Compound  System  Method  Remark  Result
(111) face of bare copper  ordered monolayer of the carboxylic acid C7H5F9O2 (R-COOH → RCOO* + ½ H2, R = 1H,1H,2H,2H-perfluorohexyl), 2.6 × 10¹⁴ molecules/cm², 1 per cell  optB88-vdW on rev-vdW-DF2 geometries  this kind of calculation missed its lab check; such changes were mostly too negative; noisy by about 0.05 eV  change in work function on coating -0.17 eV
clean (0001) facet of α-phase Al2O3  ordered monolayer of the phosphonic acid C4H11O3P (R-PO(OH)2 → RPO3H* + H*, R = butyl, H* on a surface anion), 2.56 × 10¹⁴ molecules/cm², 1 per cell  optB88-vdW on rev-vdW-DF2 geometries  this kind of calculation missed its lab check; such changes were mostly too negative; protons moved, so the layer isn't quite the equation's product; includes a rearrangement of the surface  change in work function on coating (the step in the vacuum level, with no band bending) -0.45 eV
clean monoclinic HfO2(001)  ordered monolayer of the thiol C11H24S (R-SH → RS* + H*, R = undecyl, H* on a surface anion), 2.53 × 10¹⁴ molecules/cm², 2 per cell  BEEF-vdW on rev-vdW-DF2 geometries  this kind of calculation missed its lab check; such changes were mostly too negative; includes a rearrangement of the surface  change in work function on coating (the step in the vacuum level, with no band bending) -0.44 eV
bare Mo(110)  ordered monolayer of the sulfonic acid C4H10O3S (R-SO3H → RSO3* + ½ H2, R = butyl), 4.09 molecules per nm², 2 per cell  optB88-vdW on rev-vdW-DF2 geometries  this kind of calculation missed its lab check; such changes were mostly too negative; noisy by about 0.05 eV  change in work function on coating -2.91 eV
bare monoclinic WO3(001)  ordered monolayer of the sulfonic acid C18H38O3S (R-SO3H → RSO3* + H*, R = octadecyl, H* on a surface anion), 3.69 molecules per nm², 2 per cell  r2SCAN+rVV10 on rev-vdW-DF2 geometries  this kind of calculation missed its lab check; such changes were mostly too negative  change in work function on coating (the step in the vacuum level, with no band bending) 0.07 eV
(0001) face of bare cobalt  ordered monolayer of the phosphonic acid C11H25O4P (R-PO(OH)2 → RPO3H* + ½ H2, R = 11-hydroxyundecyl), 3.81 × 10¹⁴ molecules/cm², 1 per cell  rev-vdW-DF2  this kind of calculation missed its lab check; such changes were mostly too negative  change in work function on coating -1.71 eV
(111) face of bare gold  ordered monolayer of the phosphonic acid C12H27O3P (R-PO(OH)2 → RPO3H* + ½ H2, R = dodecyl), 3.43 × 10¹⁴ molecules/cm², 1 per cell  optB88-vdW on rev-vdW-DF2 geometries  this kind of calculation missed its lab check; such changes were mostly too negative; noisy by about 0.05 eV; without the herringbone reconstruction  change in work function on coating -0.77 eV
clean (100) facet of TiN  ordered monolayer of the amine C18H39N (R-NH2 → RNH2*, R = octadecyl), 4.48 × 10¹⁴ molecules/cm², 2 per cell  optB88-vdW on rev-vdW-DF2 geometries  this kind of calculation missed its lab check; such changes were mostly too negative; noisy by about 0.05 eV  change in work function on coating -1.64 eV
clean (111) facet of Cu2O  ordered monolayer of the thiol C12H23F3S (R-SH → RS* + H*, R = 12,12,12-trifluorododecyl, H* on a surface anion), 3.23 × 10¹⁴ molecules/cm², 1 per cell  BEEF-vdW on rev-vdW-DF2 geometries  this kind of calculation missed its lab check; such changes were mostly too negative; a non-stoichiometric surface may be more stable; includes a rearrangement of the surface  change in work function on coating (the step in the vacuum level, with no band bending) -0.41 eV
(111) face of Si with one Si–H bond per top-layer atom  ordered monolayer of the alkene C4H8 (Si-H* + R-CH=CH2 → Si-CH2CH2R*, R = ethyl), 3.13 × 10¹⁴ molecules/cm², 2 per cell  r2SCAN+rVV10 on rev-vdW-DF2 geometries  this kind of calculation missed its lab check; such changes were mostly too negative  change in work function on coating (the step in the vacuum level, with no band bending) -0.64 eV
(110) face of bare tungsten  ordered monolayer of the thiol C4H10S (R-SH → RS* + ½ H2, R = butyl), 4.04 × 10¹⁴ molecules/cm², 2 per cell  optB88-vdW on rev-vdW-DF2 geometries  this kind of calculation missed its lab check; such changes were mostly too negative; noisy by about 0.05 eV  change in work function on coating -2.13 eV
bare anatase TiO2(101)  ordered monolayer of the alcohol C4H10O (R-OH → RO* + H*, R = butyl, H* on a surface anion), 3.45 molecules per nm², 2 per cell  optB88-vdW on rev-vdW-DF2 geometries  this kind of calculation missed its lab check; such changes were mostly too negative; protons moved, so the layer isn't quite the equation's product  change in work function on coating (the step in the vacuum level, with no band bending) -1.73 eV
β-Si3N4(0001) surface bearing 6.0 OH and 6.0 NH per square nanometer  ordered monolayer of the aminosilane C14H16F17NSi (O-H* + R-SiMe2(NMe2) → O-SiMe2R* + HNMe2, R = 1H,1H,2H,2H-perfluorodecyl), 2 × 10¹⁴ molecules/cm², 1 per cell  r2SCAN+rVV10 on rev-vdW-DF2 geometries  this kind of calculation missed its lab check; such changes were mostly too negative  change in work function on coating (the step in the vacuum level, with no band bending) -0.11 eV
bare monoclinic ZrO2(-111)  ordered monolayer of the carboxylic acid C5H10O2 (R-COOH → RCOO* + H*, R = butyl, H* on a surface anion), 4.51 molecules per nm², 2 per cell  rev-vdW-DF2  this kind of calculation missed its lab check; such changes were mostly too negative  change in work function on coating (the step in the vacuum level, with no band bending) -0.96 eV
(0001) face of bare ruthenium  ordered monolayer of the thiol C11H24S (R-SH → RS* + ½ H2, R = undecyl), 4.54 × 10¹⁴ molecules/cm², 2 per cell  optB88-vdW on rev-vdW-DF2 geometries  this kind of calculation missed its lab check; such changes were mostly too negative; noisy by about 0.05 eV  change in work function on coating -2.27 eV
bare Ta(110)  ordered monolayer of the carboxylic acid C5H10O2 (R-COOH → RCOO* + ½ H2, R = butyl), 4.35 molecules per nm², 1 per cell  BEEF-vdW on rev-vdW-DF2 geometries  this kind of calculation missed its lab check; such changes were mostly too negative; a carboxylate has bent over, and binds through its carbon too  change in work function on coating -1.53 eV